Simulation summary

hexagonal LaRu2Ga3 (P6/mmm, #191); r²SCAN; resistivity–mean free path product along the worst axis: 27.7 ×10⁻¹⁶ Ω m²
tetragonal SmScSi (I4/mmm, #139); r²SCAN; CIE 1976 lightness: 75; CIELAB a*: 2; b* value: 3; metric chroma C*ab: 4
monoclinic Fe3NiSb4 (P2/m, #10); r²SCAN; enthalpy of formation: 0.02 eV per atom
trigonal Rb3AcV2O8 (P-3m1, #164); r2SCAN+SOC; valence-band spin splitting Δv: 0.00 meV; spin-splitting coefficient αVB: 0.00 eV Å; spin splitting ΔCB: 0.00 meV; spin-splitting coefficient α for conduction electrons: 0.00 eV Å
Ba2Fe3O8 (P-1); HSE; calculated minimum direct band gap: 2.42 eV
monoclinic Na4Ag3Br8 (C2/m, #12); r2SCAN+rVV10; enthalpy of formation: -1.11 eV per atom
tetragonal NbMnAl2 (P4/mmm, #123); r²SCAN; saturation magnetisation μ_0M_s: 0.59 T; DOS spin polarization at EF: -29 %
monoclinic Sn5Se4 (P2_1/c, #14); r2SCAN+rVV10 shifted to the HSE06 gap; refractive index at 589 nm nearly normal to the bc plane: 3.76; nb(589 nm): 3.78; principal refractive index at 589 nm (axis inclined 8° to c): 3.62
hexagonal Ti5AuSb3 (P6_3/mcm, #193); r²SCAN; Bader partial charge averaged over Ti sites: 1.13 e; Bader partial charge averaged over Au sites: -1.22 e; Bader partial charge averaged over Sb sites: -1.48 e
orthorhombic TiAu3 (Pmmn, #59); r²SCAN; enthalpy of formation: -0.36 eV per atom
hexagonal K2Pb3(CO3)3F2 (P6_3/mmc, #194); r2SCAN+rVV10; electron eff. mass (ab plane): 0.89 m_0; electron effective mass me* along the c direction: 0.37 m_0
orthorhombic Mg3Ir2Cu (Cmmm, #65); r²SCAN; CIE 1976 lightness: 82; CIELAB a*: 2; b* value: 3; metric chroma C*ab: 4
trigonal Sr2TeCl2 (P-3m1, #164); r2SCAN+SOC; valence-band spin splitting Δv: 0.00 meV; spin-splitting coefficient αVB: 0.00 eV Å; spin splitting ΔCB: 0.00 meV; spin-splitting coefficient α for conduction electrons: 0.00 eV Å
orthorhombic BaLa3Ru (Amm2, #38); r²SCAN; Ba 5p orbital occupancy per atom: 5.9; centre of gravity of the occupied Ba 5p states with respect to the Fermi energy: -14.35 eV; La 5d orbital occupancy per atom: 2.2; centre of gravity of the occupied La 5d states with respect to the Fermi energy: -1.43 eV; La 4f orbital occupancy per atom: 0.2; centre of gravity of the occupied La 4f states with respect to the Fermi energy: -1.75 eV
hexagonal BaRu2In9 (P6/mmm, #191); r²SCAN; orbital-resolved DOS at EF for Ba 5d (eV⁻¹ per Ba atom): 0.18; orbital-resolved DOS at EF for Ru 4d (eV⁻¹ per Ru atom): 0.58; orbital-resolved DOS at EF for In 5s (eV⁻¹ per In atom): 0.028; orbital-resolved DOS at EF for In 5p (eV⁻¹ per In atom): 0.26
LaYZn2Ga2 (P-3m1); r²SCAN; reflectance trough wavelength: 440 nm; R_min at the reflectivity dip: 41 %
triclinic CaMn4Si5O15 (P-1, #2); r2SCAN+U; pressure coefficient of the band gap dE_g/dP: 2.3 meV/GPa; calculated hydrostatic deformation potential of the gap (dE_g/dlnV): -0.24 eV; calculated slope of the minimum direct gap vs. ln(V/V0): 0.19 eV; slope of ln(magnetic moment) vs. ln(volume): 0.05; inverse volume compressibility: 107 GPa
monoclinic CaBiO2Br (P2_1/m, #11); r2SCAN shifted to the HSE06 gap+SOC; refractive index at 589 nm nearly normal to the bc plane: 2.01; nb(589 nm): 2.11; principal refractive index at 589 nm (axis inclined 6° to c): 2.14
RaSrCo2O6 (Amm2); HSE; calculated VBM–CBM gap: 2.64 eV
C9H18N2O4 (P21); HSE; calculated VBM–CBM gap: 6.18 eV
monoclinic RbBa2PuO6 (P2_1/c, #14); r2SCAN+U; Pu 5f orbital occupancy per atom: 4.7; Pu 5f-band center vs. VBM (occupied states): -1.64 eV; O 2p orbital occupancy per atom: 4.8; O 2p-band center vs. VBM (occupied states): -1.65 eV
monoclinic Zn2Sn2As3P (C2, #5); r2SCAN+rVV10 shifted to the HSE06 gap; RI (long-wavelength limit): 3.42; optical dielectric constant: 11.7; refractive index n (λ = 589 nm): 4.14; birefringence Δn at long wavelengths: 0.060; birefringence (λ = 589 nm): 0.128; lowest photon energy with direct absorption coefficient α_dir ≥ 1 μm⁻¹: 1.05 eV
ZnC2O4·4H2O (P3121); r2SCAN+rVV10; CBM effective mass: 13.00 m_0
triclinic C13H13FN2O3 (P-1, #2); r2SCAN+rVV10; main component Vzz of the EFG tensor at F: 27.6 ×10²¹ V/m²; fluorine electric field gradient (EFG) asymmetry parameter: 0.17